First-principles data

When a freestanding (001)-oriented ZrO2 thin film 6 cation layers thick, cut from the ferroelectric orthorhombic Pca2_1 phase (P ∥ c, 1 H2O(ads) per face and 1 H⁺ transferred (+ face → − face) per 27 Å² cell) is calculated with r²SCAN+rVV10 (remark: not checked against measurements; rough, as the bare film leaves this phase), the H2O adsorption energy per cell relative to the bare film (negative = favorable) is -3.536 eV.

When a freestanding (001)-oriented HfO2 thin film 6 cation layers thick, cut from the ferroelectric orthorhombic Pca2_1 phase (polar axis along c, 1×2 cell, OH⁻ added to the positive face and H⁺ to the negative face, 2 of each per 52 Å² cell) is calculated with one-shot HSE06 on r²SCAN+rVV10 orbitals and geometries (remark: not checked against measurements; rough, as the bare film leaves this phase), the formation energy per pair of surface charges from the clean film and H2O (negative when energetically favoured) is -0.639 eV.

When a freestanding (001)-oriented Hf0.5Zr0.5O2 thin film 6 cation layers thick, cut from the ferroelectric orthorhombic Pca2_1 phase ([001] polar axis, alternating Hf/Zr cation planes, F⁻ adsorption on the positive face and F-for-O substitution on the negative face, 3 of each per 53 Å² (1×2) cell) is calculated with one-shot HSE06 on r²SCAN+rVV10 orbitals and geometries (remark: not checked against measurements; includes the effect of the field from its faces' net charge; it may have no barrier to the lower form; rough, as the bare film leaves this phase; only metastable), the reaction energy per pair of surface charges added to the bare film, consuming HF and releasing H2O (negative = favorable) is -2.197 eV.